Q: What does r²SCAN give for Mn3Pd9Ga3Al (space group P4/mmm, #123)?
A: The shear modulus of elasticity is 51 GPa and the tensile modulus is 138 GPa.

Q: What does r2SCAN+rVV10 give for LaMg2Bi2 (space group P-3m1, #164)?
A: The shear modulus of elasticity is 21 GPa and the tensile modulus is 55 GPa.

Task: estimate the r²SCAN result for Gd7LuNb8O32 (space group C2).
Answer: shear modulus of elasticity 60 GPa and tensile modulus 158 GPa

Q: What does r2SCAN+U+rVV10 give for MnSnO3 (space group R3c)?
A: The shear modulus of elasticity is 82 GPa and the tensile modulus is 214 GPa.

Q: What does r2SCAN+rVV10 give for MgTe2O5 (space group Pbcn)?
A: The shear modulus of elasticity is 42 GPa and the tensile modulus is 104 GPa.

Task: estimate the r2SCAN+U result for Sr8Y3Cu8Nb4O29(BO3) (space group P1, #1).
Answer: shear modulus of elasticity 58 GPa and tensile modulus 151 GPa

Task: estimate the r²SCAN result for Y12Ni6Ag (space group Im-3, #204).
Answer: shear modulus of elasticity 22 GPa and tensile modulus 57 GPa

Task: estimate the r²SCAN result for Gd2SiI2 (space group P-3m1, #164).
Answer: shear modulus of elasticity 11 GPa and tensile modulus 27 GPa

Q: What does r2SCAN+rVV10 give for Sc5PS4 (space group Immm, #71)?
A: The shear modulus of elasticity is 65 GPa and the tensile modulus is 162 GPa.

Q: What does r2SCAN+rVV10 give for Sr6Zn2O (space group P2_1/c, #14)?
A: The shear modulus of elasticity is 14 GPa and the tensile modulus is 35 GPa.

Q: What does DFT-LDA give for PdAl (space group P2_13, #198)?
A: The shear modulus of elasticity is 77 GPa and the tensile modulus is 203 GPa.

Q: What does r2SCAN+rVV10 give for Cu2CdSnTeS3 (space group Cm)?
A: The shear modulus of elasticity is 23 GPa and the tensile modulus is 62 GPa.

Task: estimate the r2SCAN+U result for BiCr8Mo7F48 (space group R-3, #148).
Answer: shear modulus of elasticity 29 GPa and tensile modulus 67 GPa

Q: What does r²SCAN give for ScHfAlSi2 (space group Imm2, #44)?
A: The shear modulus of elasticity is 91 GPa and the tensile modulus is 220 GPa.

Q: What does r2SCAN+rVV10 give for Li2Ag5Cd5 (space group P3m1)?
A: The shear modulus of elasticity is 18 GPa and the tensile modulus is 49 GPa.

Q: What does r²SCAN give for Bi6SbO12 (space group R-3, #148)?
A: The shear modulus of elasticity is 27 GPa and the tensile modulus is 74 GPa.

Q: What does r2SCAN+rVV10 give for TlInTe (space group P3m1, #156)?
A: The shear modulus of elasticity is 12 GPa and the tensile modulus is 32 GPa.

Q: What does r²SCAN give for Pd7TlGe2 (space group C2/m, #12)?
A: The shear modulus of elasticity is 37 GPa and the tensile modulus is 103 GPa.

Task: estimate the r²SCAN result for Ru4Al3B2 (space group P4/mmm).
Answer: shear modulus of elasticity 123 GPa and tensile modulus 315 GPa

Q: What does r²SCAN give for SrMg6Si2 (space group C2/m)?
A: The shear modulus of elasticity is 31 GPa and the tensile modulus is 75 GPa.

Q: What does r²SCAN give for Mg31AuC48 (space group Cm, #8)?
A: The shear modulus of elasticity is 64 GPa and the tensile modulus is 162 GPa.

Q: What does r²SCAN give for MgPd16Si15 (space group Cm, #8)?
A: The shear modulus of elasticity is 60 GPa and the tensile modulus is 160 GPa.

Q: What does r²SCAN give for terbium orthophosphate (TbPO4) (space group P2_1/c, #14)?
A: The shear modulus of elasticity is 69 GPa and the tensile modulus is 177 GPa.

Task: estimate the r²SCAN result for Sc11Ga20NbO48 (space group F222, #22).
Answer: shear modulus of elasticity 87 GPa and tensile modulus 226 GPa

Q: What does r²SCAN give for CaTaRh2 (space group P4/mmm, #123)?
A: The shear modulus of elasticity is 51 GPa and the tensile modulus is 134 GPa.

Task: estimate the r2SCAN+U result for Ti5OsNb18O36 (space group P3, #143).
Answer: shear modulus of elasticity 76 GPa and tensile modulus 197 GPa

Task: estimate the r²SCAN result for RuGe53 (space group F-43m, #216).
Answer: shear modulus of elasticity 54 GPa and tensile modulus 130 GPa

Task: estimate the r²SCAN result for Zn2GeSe4 (space group I-42m, #121).
Answer: shear modulus of elasticity 24 GPa and tensile modulus 60 GPa

Task: estimate the r2SCAN+rVV10 result for Cd3In2S6 (space group P3m1, #156).
Answer: shear modulus of elasticity 13 GPa and tensile modulus 37 GPa

Q: What does r2SCAN+rVV10 give for 1T-GeTe2 (space group P-3m1)?
A: The shear modulus of elasticity is 9 GPa and the tensile modulus is 25 GPa.

Q: What does r2SCAN+rVV10 give for Hg3BeS4 (space group I-42m, #121)?
A: The shear modulus of elasticity is 21 GPa and the tensile modulus is 57 GPa.

Task: estimate the r²SCAN result for Ca2AlVO5 (space group Ima2).
Answer: shear modulus of elasticity 76 GPa and tensile modulus 195 GPa